Simulation summary

r2SCAN on HSE06 geometries predicts that H_i-Ge_Si in beta-silicon nitride (space group P6_3/m, No. 176) (charge 0, spin 1/2, about Cs symmetry, nucleus: N with 3 Si at 1.74 Å, 3.61 Å from the atom with the most spin) (remark: this charge is never the stable one) has a quadrupole coupling eQVzz/h of ¹⁴N of -2.28 MHz and a net spin on the atom (in its Voronoi cell) of 0.026 electrons.

ωB97M-V//r2SCAN+rVV10 gives the reaction O-H* + MoO2Cl2 → O-MoO2Cl* + HCl at a full inhibitor layer of HCOOH (bound by HCOOH + OH* → CHO2* + H2O; 4.5 per nm²) on a-Al2O3 with a surface OH coverage of 7.2 per nm² (A = 1.11 nm² per cell) (remark: not checked against measurements; an unconfirmed saddle; one patch of a glass that a learned potential made; the slab has a lower form) a transition-state energy (relative to the separated reactants) of 0.68 eV and an activation barrier (from the adsorbed state) of 1.77 eV.

scalar-relativistic ωB97M-V gives an isolated pair of neutral V and Ir atoms (lowest electronic state found, spin-unrestricted) (remark: unlike r2SCAN's) a net number of unpaired spins (0.35 Å apart) of 0.00.

self-consistent HSE06 on r2SCAN+rVV10 geometries predicts that a ferroelectric Pca2_1 Hf0.5Zr0.5O2(001) film sandwiched between Pt(111) electrodes under short-circuit conditions (8 cation planes in the ordered alloy film, lattice mismatch taken up by straining the fcc platinum, sharp-interface monodomain model, polarization relative to the cubic fluorite parent) (remark: not checked against measurements; the electrode is strained by up to 5.7%; an electrode reconstructed; a hybrid is unreliable in the metal) has an out-of-plane electric field in the film (negative if it opposes the polarization) of 0.6 MV/cm.

RPBE//rev-vdW-DF2 gives the conversion of MoONCl* and H* to MoON* and HCl* on the mixed Mo–N termination of β-Mo2N(001) (remark: only an estimate, as no saddle converged) an activation barrier from the separately adsorbed reactants of 2.58 eV.

r2SCAN+rVV10 gives amorphous-phase AlF3 (surface area of 1.39 nm² per cell) (remark: one site of one small amorphous model) a highest occupied level of the slab (relative to vacuum) of -9.36 eV and a lowest unoccupied level of the slab (relative to vacuum) of -2.80 eV.

RPBE gives the Σ3 (44-5)/(-2-27)[1-10] asymmetric tilt grain boundary in fcc Al (remark: not checked against measurements) a work of separation of 1.32 J/m².

binary-encounter-Bethe (BEB) theory on Hartree-Fock orbitals with an ωB97M-V threshold gives gaseous MoMe (name: methylmolybdenum) (remark: not checked against measurements; Hartree-Fock's electronic state may differ from DFT's) a total electron-impact ionization cross section at 8 eV of 0.174 Å², a total electron-impact ionization cross section at 10 eV of 0.646 Å², a total electron-impact ionization cross section at 12 eV of 1.64 Å², a total electron-impact ionization cross section at 15 eV of 3.08 Å², a total electron-impact ionization cross section at 20 eV of 5.26 Å² and a total electron-impact ionization cross section at 30 eV of 7.72 Å².